Calculated properties

When a (101)-oriented surface of CaRuB in P4/nmm, no. 129 (slab thickness = 10.6 Å) is calculated with r2SCAN meta-GGA, the density of states within about 0.2 eV of the Fermi energy is 0.472 states/eV per atom. When Pt substituting for Au in delta-AuSn in P6_3/mmc, no. 194 (on 1 of 16 sublattice sites) is calculated with GGA-PBEsol, the substitution energy is -0.68 eV. When Na substituting for Sc in scandium monotelluride in P6_3/mmc, no. 194 (on 1 of 16 sublattice sites) is calculated with BEEF-vdW, the density of states within about 0.4 eV of the Fermi energy is 0.667 states/eV per atom. When a neutral Al-on-In antisite (site 1 of 2) in In2Ga2Al3N7 in Cm (28-atom cell, from the pure elements) is calculated with LAK (remark: doubtful: it includes the strain energy of another functional's geometry), the ΔEf is -3.29 eV. When a (100)-oriented surface of tricalcium dinitride in C2/m, no. 12 (slab thickness = 12.1 Å) is calculated with r²SCAN+rVV10, the electron affinity (EA) is 2.01 eV. We ran GGA-PBEsol on a neutral S vacancy in a sheet of GaSF (48 atoms/cell) (remark: doubtful) and found that its electron affinity (EA) is 4.42 eV. When Mn substituting for Al in CaF2-type platinum dialuminide (on 1 of 16 sublattice sites) is calculated with r2SCAN meta-GGA, the substitution energy is 0.90 eV. When Fe7Co2 in P-3m1, no. 164 is calculated with HSE03, the density of states within about 0.2 eV of the Fermi energy is 0.418 states/eV per atom, the spin polarization P close to the Fermi level is -57.59 % and the maximum local spin moment is 3.023 μ_B. When In substituting for Al (next to 6 Al, 6 Ni and 2 Pt) in PtNi2Al3 in Pmmm, no. 47 (on 1 of 12 sublattice sites) is calculated with HSE06 hybrid DFT, the density of states within about 0.4 eV of the Fermi energy is 0.290 states/eV per atom. When Fe substituting for Co in CoNiB in Fdd2 (1 in 8) is calculated with GGA-PBEsol, the density of states within about 0.4 eV of the Fermi energy is 0.950 states/eV per atom, the total magnetization of the cell is 0.000 μ_B and the maximum local spin moment is 0.000 μ_B. We ran WC on a neutral Ta-on-Zr antisite defect in a sheet of Zr2TaS6 (27-atom simulation cell, with respect to the elemental phases) (remark: doubtful: it includes the strain energy of another functional's geometry) and found that its ΔEf is 2.02 eV. We ran PET-OMat-S (machine-learned potential) on a neutral Pd vacancy (site 1 of 2) in ScHfPd6 in P63/mmc (32-atom cell, from the pure elements) and found that its ΔEf is 1.89 eV. We ran GGA-PBEsol on S substituting for O (4-fold site) in SrPuO4 in R-3m, no. 166 (on 1 of 16 sublattice sites) and found that its total magnetization of the cell is 8 μ_B and its maximum local spin moment is 2.057 μ_B. We ran r2SCAN meta-GGA on a (001)-oriented surface of ZrCoSi in Pnma, no. 62 (slab thickness = 10.6 Å) and found that its calculated E_gap is 0.00 eV. We ran r²SCAN+SOC on Pt2Cu in Cmcm and found that its density of states within about 0.2 eV of the Fermi energy is 0.816 states/eV per atom. We ran r2SCAN meta-GGA on a (100)-oriented surface of AuZn5 in P2_1/m, no. 11 (slab thickness = 7.7 Å) and found that its work function is 4.39 eV.